{"compound": "TaVO5", "space_group": "Pm", "system": "at 15 GPa", "method": "r2SCAN", "electron effective mass [electron masses]": 1.39}
{"compound": "hexagonal GeO4Si", "space_group": "P-6m2", "system": "at 2 GPa", "method": "LAK", "electron effective mass [electron masses]": 0.54}
{"compound": "4H-CSi", "method": "LDA", "electron effective mass [electron masses]": 0.36, "experiment": "electron mass 0.36 m_e (4H, conductivity)"}
{"compound": "monoclinic CuGaO4Si", "space_group": "C2/m", "method": "r2SCAN", "electron effective mass [electron masses]": 1.19}
{"compound": "Zn2SSe", "space_group": "P-4m2", "system": "+1.5% biaxial strain in the (110) plane", "method": "GLLB-SC", "electron effective mass [electron masses]": 0.15}
{"compound": "trigonal O8Si3Sn", "space_group": "P3", "method": "r2SCAN", "electron effective mass [electron masses]": 0.75}
{"compound": "tetragonal GeHfO4", "space_group": "I-4m2", "method": "PBE", "electron effective mass [electron masses]": 0.51}
{"compound": "rhombohedral Cl6Cs2InLi", "space_group": "R-3m", "system": "-0.8% biaxial strain in the (0001) plane", "method": "r2SCAN", "electron effective mass [electron masses]": 0.83}
{"compound": "tetragonal La3N3O4Ti2", "space_group": "I-4m2", "method": "r2SCAN", "electron effective mass [electron masses]": 0.49}
{"compound": "layered perovskite K2La2O10Ti3", "system": "+1.6% biaxial strain in the (110) plane, other dimensions held", "method": "PBE", "electron effective mass [electron masses]": 0.65}
{"compound": "tetragonal C5HfN8", "space_group": "I-4", "method": "PBE", "remark": "doubtful", "electron effective mass [electron masses]": 2.25}
{"compound": "trigonal Se", "space_group": "P3221", "method": "r2SCAN+D3(BJ)", "electron effective mass [electron masses]": 0.21}